Simulation summary

r²SCAN run on Ca3UO6 (R-3) finished: energy above hull (E_hull) = 0.0 meV atom⁻¹, E_coh = 6.30 eV atom⁻¹, density = 4.95 g/cm3, formation energy per atom including spin-orbit coupling = -3.449 eV atom⁻¹; vs measured: Ca3UO6 (phase not stated): formation enthalpy -3305.4 kJ/mol, or -3.4258 eV/atom (298.15 K, solution calorimetry)
r2SCAN+rVV10 run on Ba3SrCa2Te6 (C2/m) finished: Ba root mean square displacement (1D RMSD) at 0 K = 0.041 Å, Sr root mean square displacement (1D RMSD) at 0 K = 0.045 Å, Ca root mean square displacement (1D RMSD) at 0 K = 0.057 Å, Te root mean square displacement (1D RMSD) at 0 K = 0.042 Å
r²SCAN run on Ca2MgO3 (P-3m1), temp. 300 K finished: phonon frequency below which 50% of the heat is carried = 160 cm-1, phonon frequency below which 90% of the heat is carried = 293 cm-1
HSE06 + SOC run on Ag2SO4 (I-42m), electrons finished: peak τ-scaled power factor σS²/τ at 300 K = 3.0 ×10¹⁰ W/(m K² s), peak τ-scaled power factor σS²/τ at 600 K = 8.3 ×10¹⁰ W/(m K² s), peak τ-scaled power factor σS²/τ at 900 K = 15 ×10¹⁰ W/(m K² s)